* MgZn₅Te₆ (magnesium zinc telluride) (space group P3m1, trigonal): DD-PBE0+SOC computed E_g (direct) 1.866 eV
* ordered Cd₀.₂Hg₀.₄Zn₀.₄Se (space group R3m, rhombohedral), +2.4% biaxial strain in the (0001) plane: MS-PBEl (remark: doubtful: the gap is so narrow that the bands may be crossed or inverted) computed E_g (direct) 0.081 eV
* InB3N4 (space group P-43m), at 3 GPa: LDA computed E_g (direct) 3.399 eV
* GaCl₂I (space group P1̄, triclinic), at 1 GPa: HSE06+D3 computed E_g (direct) 4.400 eV